formula; space group; theory; result
PtGeTe; Pmn21; r2SCAN; "zz component of the Pt electric-field-gradient tensor in its principal axis system -2.68 ×10²¹ V/m²; asymmetry parameter of the electric field gradient at Pt 0.90"
K3InNp2S6; C2/m; r²SCAN+rVV10 shifted to the HSE06 gap; linear absorption coefficient (direct transitions, 589 nm) 4.7 per μm